First-principles data

formula; case; functional; remark; result
reaction Ni(EtCp)2* → Ni(EtCp)* + (EtCp)* on Ni/Si-terminated NiSi(111); -; harmonic transition-state theory on optB88-vdW//rev-vdW-DF2; "the same calculation in rev-vdW-DF2 missed its lab check on barriers; only an estimate, as no saddle converged"; "log10 of the forward rate constant in s⁻¹ (200 °C) 4.8; log10 of the forward rate constant in s⁻¹ (300 °C) 6.1; log10 of the forward rate constant in s⁻¹ (400 °C) 7.0; log10 of the backward rate constant in s⁻¹ (300 °C, per site at unit coverages) -17.4; log10 of the reaction probability per collision from the gas (300 °C) 0.0"
the reaction AlH* → Al* + H* on W(110); -; harmonic transition-state theory on rev-vdW-DF2; this method missed its lab check on barriers; "log10 of the forward rate constant in s⁻¹ (200 °C) 12.6; log10 of the forward rate constant in s⁻¹ (300 °C) 12.7; log10 of the forward rate constant in s⁻¹ (400 °C) 12.7; log10 of the backward rate constant in s⁻¹ (300 °C, per site at unit coverages) 10.1"
splitting of adsorbed BH2N(C(CH3)(NCH3))(CH3) into surface-bound BH2 and N,N'-dimethylacetamidinate fragments on the (0001) face of ruthenium; Me-amd: N,N'-dimethylacetamidinate; harmonic transition-state theory on RPBE//rev-vdW-DF2; -; "log10 of the forward rate constant in s⁻¹ (200 °C) 6.9; log10 of the forward rate constant in s⁻¹ (300 °C) 8.2; log10 of the forward rate constant in s⁻¹ (400 °C) 9.1; log10 of the backward rate constant in s⁻¹ (300 °C, per site at unit coverages) 9.7; log10 of the reaction probability per collision from the gas (300 °C) -0.9"
reaction Ta(N(CH3)2)3(NH2)* → Ta(N(CH3)2)3* + NH2* on N-terminated ε-TaN(10-11); -; harmonic transition-state theory on rev-vdW-DF2; "this method missed its lab check on barriers; a much lower path may exist"; "log10 of the forward rate constant in s⁻¹ (200 °C) 2.0; log10 of the forward rate constant in s⁻¹ (300 °C) 4.3; log10 of the forward rate constant in s⁻¹ (400 °C) 5.9; log10 of the backward rate constant in s⁻¹ (300 °C, per site at unit coverages) -2.4"
the reaction AlCl3* → AlCl2* + Cl* on Al/Ni-terminated NiAl(110) precovered with 7.5 Cl per nm²; 0.94 nm² cell; harmonic transition-state theory on optB88-vdW//rev-vdW-DF2; "the same calculation in rev-vdW-DF2 missed its lab check on clean surfaces' barriers; the layer rearranges into a higher form than its reference, and a lower one may exist; an adsorbed state may be short-lived; the barrier may be too high, as the path starts above the reactants' lowest state; the saddle has no imaginary mode on a rigid slab; may be too fast, as any rise to the separated fragments isn't counted"; "log10 of the forward rate constant in s⁻¹ (200 °C) 2.9; log10 of the forward rate constant in s⁻¹ (300 °C) 4.5; log10 of the forward rate constant in s⁻¹ (400 °C) 5.7"
the reaction CHNH* → CH* + NH* on Si-terminated C54-TiSi2(111); -; harmonic transition-state theory on RPBE//rev-vdW-DF2; the surface itself rearranges; "log10 of the forward rate constant in s⁻¹ (200 °C) 1.9; log10 of the forward rate constant in s⁻¹ (300 °C) 3.9; log10 of the forward rate constant in s⁻¹ (400 °C) 5.3; log10 of the backward rate constant in s⁻¹ (300 °C, per site at unit coverages) 1.1"
the reaction AlF* → Al* + F* on Al-terminated Al3Ti(110); -; harmonic transition-state theory on RPBE//rev-vdW-DF2; -; "log10 of the forward rate constant in s⁻¹ (200 °C) 4.6; log10 of the forward rate constant in s⁻¹ (300 °C) 6.0; log10 of the forward rate constant in s⁻¹ (400 °C) 7.0; log10 of the backward rate constant in s⁻¹ (300 °C, per site at unit coverages) 9.8; log10 of the reaction probability per collision from the gas (300 °C) 0.0"
CH3C(CH3)N* dissociation to CH3C(CH2)N* + H* at the (111) surface of molybdenum; -; harmonic transition-state theory on RPBE//rev-vdW-DF2; -; "log10 of the forward rate constant in s⁻¹ (200 °C) 10.5; log10 of the forward rate constant in s⁻¹ (300 °C) 10.9; log10 of the forward rate constant in s⁻¹ (400 °C) 11.2; log10 of the backward rate constant in s⁻¹ (300 °C, per site at unit coverages) 6.6"
the reaction CH2CNH* → CH2CN* + H* on Al-terminated RuAl(100); -; harmonic transition-state theory on r2SCAN+rVV10//rev-vdW-DF2; the same calculation in rev-vdW-DF2 missed its lab check on barriers; "log10 of the forward rate constant in s⁻¹ (200 °C) -3.4; log10 of the forward rate constant in s⁻¹ (300 °C) -0.4; log10 of the forward rate constant in s⁻¹ (400 °C) 1.8; log10 of the backward rate constant in s⁻¹ (300 °C, per site at unit coverages) 0.1; log10 of the reaction probability per collision from the gas (300 °C) 0.0"
Al(C2H5)2I(a) → Al(C2H5)2(a) + I(a) on the Al-terminated (110) face of Al3Ta; -; harmonic transition-state theory on optB88-vdW//rev-vdW-DF2; the same calculation in rev-vdW-DF2 missed its lab check on barriers; "log10 of the forward rate constant in s⁻¹ (200 °C) 9.2; log10 of the forward rate constant in s⁻¹ (300 °C) 9.7; log10 of the forward rate constant in s⁻¹ (400 °C) 10.1; log10 of the backward rate constant in s⁻¹ (300 °C, per site at unit coverages) 11.1; log10 of the reaction probability per collision from the gas (300 °C) 0.0"
elementary step CH3NCH2* → CH2NCH2* + H* at the N/Ti-terminated (100) surface of TiN; -; harmonic transition-state theory on rev-vdW-DF2; this method missed its lab check on barriers; "log10 of the forward rate constant in s⁻¹ (200 °C) 3.4; log10 of the forward rate constant in s⁻¹ (300 °C) 4.9; log10 of the forward rate constant in s⁻¹ (400 °C) 5.9; log10 of the backward rate constant in s⁻¹ (300 °C, per site at unit coverages) 11.4; log10 of the reaction probability per collision from the gas (300 °C) -3.3"
Al(C2H5)2Cl(a) → Al(C2H5)Cl(a) + C2H5(a), CoAl(110), Al/Co termination; -; harmonic transition-state theory on RPBE//rev-vdW-DF2; -; "log10 of the forward rate constant in s⁻¹ (200 °C) 11.7; log10 of the forward rate constant in s⁻¹ (300 °C) 11.8; log10 of the forward rate constant in s⁻¹ (400 °C) 11.9; log10 of the backward rate constant in s⁻¹ (300 °C, per site at unit coverages) 7.0; log10 of the reaction probability per collision from the gas (300 °C) -2.9"
the reaction CHCHCO* → CHCHC* + O* on Rh(211); -; harmonic transition-state theory on r2SCAN+rVV10//rev-vdW-DF2; "the same calculation in rev-vdW-DF2 missed its lab check on barriers; the slab's lower magnetic state isn't used"; "log10 of the forward rate constant in s⁻¹ (200 °C) 3.7; log10 of the forward rate constant in s⁻¹ (300 °C) 5.3; log10 of the forward rate constant in s⁻¹ (400 °C) 6.4; log10 of the backward rate constant in s⁻¹ (300 °C, per site at unit coverages) 0.7"
surface reaction CH3N(CH2)CHCHN(CH2)CH2* → CH3N(CH)CHCHN(CH2)CH2* + H* on the Ni-terminated δ-Ni2Si(100) surface (axes b < a < c); -; harmonic transition-state theory on optB88-vdW//rev-vdW-DF2; the same calculation in rev-vdW-DF2 missed its lab check on barriers; "log10 of the forward rate constant in s⁻¹ (200 °C) 3.8; log10 of the forward rate constant in s⁻¹ (300 °C) 5.4; log10 of the forward rate constant in s⁻¹ (400 °C) 6.5; log10 of the backward rate constant in s⁻¹ (300 °C, per site at unit coverages) 8.9"
the reaction PH2* → PH* + H* on Co/Si-terminated CoSi(100); -; harmonic transition-state theory on RPBE//rev-vdW-DF2; -; "log10 of the forward rate constant in s⁻¹ (200 °C) 10.5; log10 of the forward rate constant in s⁻¹ (300 °C) 11.0; log10 of the forward rate constant in s⁻¹ (400 °C) 11.3; log10 of the backward rate constant in s⁻¹ (300 °C, per site at unit coverages) 10.3"
SiHCl2(ads) → SiHCl(ads) + Cl(ads) on Si-terminated IrSi(011) (axes b < a < c); -; harmonic transition-state theory on rev-vdW-DF2; this method missed its lab check on barriers; "log10 of the forward rate constant in s⁻¹ (200 °C) 11.7; log10 of the forward rate constant in s⁻¹ (300 °C) 11.9; log10 of the forward rate constant in s⁻¹ (400 °C) 12.0; log10 of the backward rate constant in s⁻¹ (300 °C, per site at unit coverages) 8.4"
splitting of CHCHCHCHCHC* into CHCHCHCHC* and CH* on Al-terminated γ-TiAl(110); -; harmonic transition-state theory on rev-vdW-DF2; this method missed its lab check on barriers; "log10 of the forward rate constant in s⁻¹ (200 °C) 6.7; log10 of the forward rate constant in s⁻¹ (300 °C) 7.8; log10 of the forward rate constant in s⁻¹ (400 °C) 8.6; log10 of the backward rate constant in s⁻¹ (300 °C, per site at unit coverages) -0.5"
the reaction AlCl2F* → AlCl2* + F* on Al/Rh-terminated RhAl(110); -; harmonic transition-state theory on rev-vdW-DF2; this method missed its lab check on barriers; "log10 of the forward rate constant in s⁻¹ (200 °C) 5.5; log10 of the forward rate constant in s⁻¹ (300 °C) 6.9; log10 of the forward rate constant in s⁻¹ (400 °C) 7.9; log10 of the backward rate constant in s⁻¹ (300 °C, per site at unit coverages) 11.0; log10 of the reaction probability per collision from the gas (300 °C) 0.0"
NiI2* dissociation to NiI* + I* at the (111) surface of nickel; -; harmonic transition-state theory on r2SCAN+rVV10//rev-vdW-DF2; "the same calculation in rev-vdW-DF2 missed its lab check on barriers; the saddle has no imaginary mode on a rigid slab"; "log10 of the forward rate constant in s⁻¹ (200 °C) 9.0; log10 of the forward rate constant in s⁻¹ (300 °C) 9.6; log10 of the forward rate constant in s⁻¹ (400 °C) 10.1; log10 of the backward rate constant in s⁻¹ (300 °C, per site at unit coverages) 11.4"
surface reaction CHCHO_ads → HCO_ads + CH_ads over Ir(111); -; harmonic transition-state theory on r2SCAN+rVV10//rev-vdW-DF2; the same calculation in rev-vdW-DF2 missed its lab check on barriers; "log10 of the forward rate constant in s⁻¹ (200 °C) 7.2; log10 of the forward rate constant in s⁻¹ (300 °C) 8.2; log10 of the forward rate constant in s⁻¹ (400 °C) 8.9; log10 of the backward rate constant in s⁻¹ (300 °C, per site at unit coverages) 3.1"
Mo(NH2)Cl5(ad) → Mo(NH)Cl5(ad) + H(ad) on β-Mo2N(001) (Mo/N-terminated); -; harmonic transition-state theory on r2SCAN+rVV10//rev-vdW-DF2; "the same calculation in rev-vdW-DF2 missed its lab check on barriers; may include the slab's own magnetism"; "log10 of the forward rate constant in s⁻¹ (200 °C) -0.4; log10 of the forward rate constant in s⁻¹ (300 °C) 2.1; log10 of the forward rate constant in s⁻¹ (400 °C) 3.8; log10 of the backward rate constant in s⁻¹ (300 °C, per site at unit coverages) 3.6"
isomerization of adsorbed cyclo[CH2CHCHCHCHCH] to adsorbed open-chain CH2CHCHCHCHCH on the (111) surface of copper; -; harmonic transition-state theory on optB88-vdW//rev-vdW-DF2; the same calculation in rev-vdW-DF2 missed its lab check on barriers; "log10 of the forward rate constant in s⁻¹ (200 °C) -5.7; log10 of the forward rate constant in s⁻¹ (300 °C) -2.5; log10 of the forward rate constant in s⁻¹ (400 °C) -0.1; log10 of the backward rate constant in s⁻¹ (300 °C) 3.7"
*CHNH2 → *CHNH + *H on t-WSi2(112) (tetragonal phase, Si-terminated); -; harmonic transition-state theory on RPBE//rev-vdW-DF2; the surface itself rearranges; "log10 of the forward rate constant in s⁻¹ (200 °C) 7.1; log10 of the forward rate constant in s⁻¹ (300 °C) 8.3; log10 of the forward rate constant in s⁻¹ (400 °C) 9.1"
CH2OH(a) → CHOH(a) + H(a) on the Si-terminated (110) face of Mo3Si; -; harmonic transition-state theory on r2SCAN+rVV10//rev-vdW-DF2; the same calculation in rev-vdW-DF2 missed its lab check on barriers; "log10 of the forward rate constant in s⁻¹ (200 °C) 3.3; log10 of the forward rate constant in s⁻¹ (300 °C) 5.0; log10 of the forward rate constant in s⁻¹ (400 °C) 6.3; log10 of the backward rate constant in s⁻¹ (300 °C, per site at unit coverages) 9.5"
elementary step AlH3Cl* → AlH3* + Cl* at the Al/Ir-terminated (110) surface of IrAl; -; harmonic transition-state theory on RPBE//rev-vdW-DF2; a bond is so stretched that an adsorbate may be little more than its pieces; "log10 of the forward rate constant in s⁻¹ (200 °C) 5.1; log10 of the forward rate constant in s⁻¹ (300 °C) 6.4; log10 of the forward rate constant in s⁻¹ (400 °C) 7.4; log10 of the backward rate constant in s⁻¹ (300 °C, per site at unit coverages) 10.4"
the reaction cyclo[CH2CH2CHCHCH2CHCHCH]* → cyclo[CH2CHCHCHCH2CHCHCH]* + H* on Si-terminated PtSi(011) (axes b < a < c); -; harmonic transition-state theory on RPBE//rev-vdW-DF2; the surface itself rearranges; "log10 of the forward rate constant in s⁻¹ (200 °C) 7.2; log10 of the forward rate constant in s⁻¹ (300 °C) 8.5; log10 of the forward rate constant in s⁻¹ (400 °C) 9.4"
cyclo[CH2CH2CH2CH2CH2CH2CH2CH2](ads) → cyclo[CH2CH2CH2CH2CH2CH2CH2CH](ads) + H(ads) on the Al-terminated (001) surface of θ-CuAl2; -; harmonic transition-state theory on optB88-vdW//rev-vdW-DF2; the same calculation in rev-vdW-DF2 missed its lab check on barriers; "log10 of the forward rate constant in s⁻¹ (200 °C) -1.8; log10 of the forward rate constant in s⁻¹ (300 °C) 0.7; log10 of the forward rate constant in s⁻¹ (400 °C) 2.5; log10 of the backward rate constant in s⁻¹ (300 °C, per site at unit coverages) 2.7; log10 of the reaction probability per collision from the gas (300 °C) -10.1"
CH3CH(a) → CH2CH(a) + H(a) on the Si-terminated (10-12) face of TaSi2; -; harmonic transition-state theory on r2SCAN+rVV10//rev-vdW-DF2; the same calculation in rev-vdW-DF2 missed its lab check on barriers; "log10 of the forward rate constant in s⁻¹ (200 °C) 6.5; log10 of the forward rate constant in s⁻¹ (300 °C) 7.6; log10 of the forward rate constant in s⁻¹ (400 °C) 8.3; log10 of the backward rate constant in s⁻¹ (300 °C, per site at unit coverages) 5.4"
dissociation of SiI2N(C(CH3)(NCH3))(CH3)* into SiIN(C(CH3)(NCH3))(CH3)* and I* on Si-terminated CoSi2(111); -; harmonic transition-state theory on r2SCAN+rVV10//rev-vdW-DF2; the same calculation in rev-vdW-DF2 missed its lab check on barriers; "log10 of the forward rate constant in s⁻¹ (200 °C) 11.0; log10 of the forward rate constant in s⁻¹ (300 °C) 11.3; log10 of the forward rate constant in s⁻¹ (400 °C) 11.5; log10 of the backward rate constant in s⁻¹ (300 °C, per site at unit coverages) 6.2"
dissociation of adsorbed CH2NH2 into adsorbed CH2NH and adsorbed H on the Ru/Si-terminated (110) surface of CsCl-type RuSi; -; harmonic transition-state theory on rev-vdW-DF2; this method missed its lab check on barriers; "log10 of the forward rate constant in s⁻¹ (200 °C) 1.3; log10 of the forward rate constant in s⁻¹ (300 °C) 3.4; log10 of the forward rate constant in s⁻¹ (400 °C) 4.8; log10 of the backward rate constant in s⁻¹ (300 °C, per site at unit coverages) 4.8"
the reaction Al(CH3CH(CH2)CH3)3I* → Al(CH3CH(CH2)CH3)2I* + CH3CH(CH2)CH3* on Al/Sc-terminated Al3Sc(111); -; harmonic transition-state theory on rev-vdW-DF2; "this method missed its lab check on barriers; an adsorbate has partly split"; "log10 of the forward rate constant in s⁻¹ (200 °C) 6.9; log10 of the forward rate constant in s⁻¹ (300 °C) 7.8; log10 of the forward rate constant in s⁻¹ (400 °C) 8.4; log10 of the backward rate constant in s⁻¹ (300 °C, per site at unit coverages) 2.3"
reaction MoO2Br2* + Si* → MoO2Br* + SiBr* on Si-terminated tetragonal MoSi2(112) precovered with 12.1 O per nm²; 1.24 nm² of surface per periodic cell; harmonic transition-state theory on rev-vdW-DF2; "this method missed its lab check on clean surfaces' barriers; the surface itself rearranges; the layer rearranges into a higher form than its reference, and a lower one may exist; it may split as it lands; the layer has a lower arrangement that the search missed; the barrier may be too high, as the path starts above the reactants' lowest state; the saddle has no imaginary mode on a rigid slab; may include a further rebuilding of the surface"; "log10 of the forward rate constant in s⁻¹ (200 °C, per site at unit coverages) -19.0; log10 of the forward rate constant in s⁻¹ (300 °C, per site at unit coverages) -13.9; log10 of the forward rate constant in s⁻¹ (400 °C, per site at unit coverages) -10.3"